| Formula | Space group | System | Theory | Remark | Result |
|---|---|---|---|---|---|
| Al2Sc | Fd-3m | free-standing 0.95 nm diameter [110] nanowire, 21 atoms per repeat, as Al14Sc7 | PBEsol on rescaled r²SCAN geometries | the density wasn't fully converged | highest atom-resolved magnetic moment 0.23 μB; lowest signed atom-resolved magnetic moment (positive along the largest moment) 0.00 μB; summed site magnetic moments Σm_i per 21-atom cell 1.32 μB |
| Ru2Si | Pnma, no. 62 | suspended (010)-oriented film, 0.2 nm in thickness,, 1-atom-thick layer | PBEsol on rescaled r²SCAN geometries | - | highest atom-resolved magnetic moment 1.50 μB; lowest signed atom-resolved magnetic moment (positive along the largest moment) -0.06 μB; summed site magnetic moments Σm_i per 6-atom cell 5.23 μB |
| HfN | Fm-3m | free-standing 0.61 nm diameter [111] nanowire, 20 atoms per repeat, as Hf10N10 | DFT-r2SCAN | partly reconstructed from the ideal cut; magnetic here, unlike the bulk, perhaps spuriously; another spin state competes | highest atom-resolved magnetic moment 0.18 μB; lowest signed atom-resolved magnetic moment (positive along the largest moment) -0.02 μB; summed site magnetic moments Σm_i per 20-atom cell 0.79 μB |
| IrSi | Pnma, no. 62 | suspended (101)-oriented film, 1.66 nm in thickness,, atomic layers: 24, termination: Ir on Si (both surfaces), as-cut outer layer spacing: 0.21 Å | DFT-r2SCAN | magnetic here, unlike the bulk, perhaps spuriously; functionals differ widely on its moments | highest atom-resolved magnetic moment 0.16 μB; lowest signed atom-resolved magnetic moment (positive along the largest moment) -0.02 μB; summed site magnetic moments Σm_i per 32-atom cell 0.44 μB |
| NiAl | Pm-3m, no. 221 | suspended (100)-oriented film, 0.72 nm in thickness,, 5 atomic planes, top and bottom surfaces terminated by aluminum | DFT-r2SCAN | magnetic here, unlike the bulk, perhaps spuriously; another spin state competes | highest atom-resolved magnetic moment 0.04 μB; lowest signed atom-resolved magnetic moment (positive along the largest moment) 0.00 μB; summed site magnetic moments Σm_i per 5-atom cell 0.14 μB |
| Cu2Al3 | P-3m1 | free-standing 1.16 nm diameter [2-1-10] nanowire, 30 atoms per repeat, as Al18Cu12 | DFT-r2SCAN | magnetic here, unlike the bulk, perhaps spuriously; functionals differ widely on its moments; another spin state competes | highest atom-resolved magnetic moment 0.10 μB; lowest signed atom-resolved magnetic moment (positive along the largest moment) -0.05 μB; summed site magnetic moments Σm_i per 30-atom cell 0.35 μB |
| MoSi2 | I4/mmm, no. 139 | free-standing [110] nanowire (d = 2 nm), 106 atoms per unit cell, composition Mo36Si70 | PBEsol on rescaled r²SCAN geometries | functionals differ widely on its moments; its moments gain little, and may vanish with more k-points | highest atom-resolved magnetic moment 0.00 μB |
| RuAl | Pm-3m, no. 221 | free-standing [110] nanowire (d = 1.83 nm), 84 atoms per unit cell, composition Al42Ru42 | RPBE on rescaled r²SCAN geometries | functionals differ widely on its moments | highest atom-resolved magnetic moment 1.10 μB; lowest signed atom-resolved magnetic moment (positive along the largest moment) -1.10 μB; summed site magnetic moments Σm_i per 84-atom cell 0.00 μB |
| VSi2 | P6222, no. 180 | free-standing [0001] nanowire (d = 0.61 nm), 15 atoms per unit cell, composition V5Si10 | PBEsol on rescaled r²SCAN geometries | partly reconstructed from the ideal cut; functionals differ widely on its moments; its moments gain little, and may vanish with more k-points | highest atom-resolved magnetic moment 0.22 μB; lowest signed atom-resolved magnetic moment (positive along the largest moment) -0.01 μB; summed site magnetic moments Σm_i per 15-atom cell 0.36 μB |
| TiSi2 | Cmcm, no. 63 | free-standing [100] nanowire (d = 0.78 nm), 12 atoms per unit cell, composition Ti4Si8 | RPBE on rescaled r²SCAN geometries | - | highest atom-resolved magnetic moment 0.63 μB; lowest signed atom-resolved magnetic moment (positive along the largest moment) -0.20 μB; summed site magnetic moments Σm_i per 12-atom cell 0.20 μB |
| NiSi | Pnma, no. 62 | suspended (100)-oriented film, 1.28 nm in thickness,, 20 atomic layers, Si termination top and bottom, bulk-truncated d12(Si–Ni) = 0.87 Å, ordered N adatoms (5.4 nm⁻²) on the top face only | DFT-r2SCAN | partly reconstructed from the ideal cut; magnetic here, unlike the bulk, perhaps spuriously; functionals differ widely on its moments | highest atom-resolved magnetic moment 0.11 μB; lowest signed atom-resolved magnetic moment (positive along the largest moment) -0.01 μB; summed site magnetic moments Σm_i per 21-atom cell 0.21 μB |
| Co | P63/mmc, no. 194 | suspended (0001)-oriented film, 1.19 nm in thickness,, 6 atomic layers thick, top surface covered by an ordered fluorine overlayer at 9.6 atoms nm⁻² | DFT-PBEsol | - | highest atom-resolved magnetic moment 1.90 μB; lowest signed atom-resolved magnetic moment (positive along the largest moment) 0.14 μB; summed site magnetic moments Σm_i per 13-atom cell 19.97 μB |
| OsAl | Pm-3m | free-standing 1.47 nm diameter [100] nanowire, 38 atoms per repeat, as Al19Os19 | PBEsol on rescaled r²SCAN geometries | functionals differ widely on its moments | highest atom-resolved magnetic moment 0.10 μB; lowest signed atom-resolved magnetic moment (positive along the largest moment) 0.00 μB; summed site magnetic moments Σm_i per 38-atom cell 0.45 μB |
| RhSi | Pnma, no. 62 | suspended (010)-oriented film, 0.77 nm in thickness,, 5-layer slab | DFT-r2SCAN | magnetic here, unlike the bulk, perhaps spuriously; functionals differ widely on its moments | highest atom-resolved magnetic moment 0.20 μB; lowest signed atom-resolved magnetic moment (positive along the largest moment) -0.01 μB; summed site magnetic moments Σm_i per 20-atom cell 1.10 μB |
| NbSi2 | P6222, no. 180 | free-standing [2-1-10] nanowire (d = 1.18 nm), 36 atoms per unit cell, composition Nb12Si24 | DFT-r2SCAN | partly reconstructed from the ideal cut; magnetic here, unlike the bulk, perhaps spuriously; functionals differ widely on its moments; its moments gain little, and may vanish with more k-points | highest atom-resolved magnetic moment 0.23 μB; lowest signed atom-resolved magnetic moment (positive along the largest moment) -0.07 μB; summed site magnetic moments Σm_i per 36-atom cell 0.18 μB |
| BeSe | F-43m | cleavage on the (100) plane, cut between atomic planes 1.29 Å apart, with Se outermost on one side and Be on the other | DFT-r2SCAN | may depend on the slab's thickness | largest site magnetic moment with the two halves moved rigidly far apart 0.25 μB |